DFT results

With DFT (PBEsol), we obtain for O3 V2 (R$\bar{3}$m) a bulk modulus of 83 GPa. Experiment gives O3 V2 (R-3c) a bulk modulus of 173.5 GPa.